First-principles data

r²SCAN+U run on beta-lithium hexafluorotitanate(III) finished: C11 = 84.1 GPa, C12 = 33.1 GPa, C13 = 31.6 GPa, C22 = 109 GPa, C23 = 38.2 GPa, C33 = 84.8 GPa
r2SCAN meta-GGA run on Al4IrLa [Pmma, #51] finished: C11 = 161 GPa, C12 = 68.9 GPa, C13 = 55.3 GPa, C22 = 210 GPa, C23 = 54.8 GPa, C33 = 172 GPa
r2SCAN meta-GGA run on La2AgGa3Al4 [P-4m2] finished: N(EF) = 0.23 per eV per atom
r2SCAN meta-GGA run on SnPt2Mg3Ca2 [Cm, #8] (remark: metallic, and in good metals electrons carry most of the heat) finished: bulk-to-shear modulus ratio = 2.28, longitudinal speed of sound = 3.92 km s⁻¹, transverse sound velocity = 2.06 km s⁻¹, average elastic wave velocity vm = 2.31 km s⁻¹, TD = 243 K, minimum lattice contribution to the thermal conductivity = 0.56 W m-1 K-1